[r2SCAN+rVV10] α-cristobalite SiO2(101) slab with single (Q3) silanols at a coverage of 4.9 nm⁻², Ge atom (in F3Ge; bonded to 3 F, and to O of the surface) of reacted GeF4 (split into F3GeHO (with OH from the slab, with no bond to the surface) and F (on Si)), coverage 0.61 × 10¹⁴ cm⁻² (remark: other products may be lower): r(Ge-F) = 1.70 Å, adsorbate–substrate bond distance d(Ge–O) = 1.73 Å, height z (z = 0 at the top heavy atom of the adsorbate-free surface) = 2.4 Å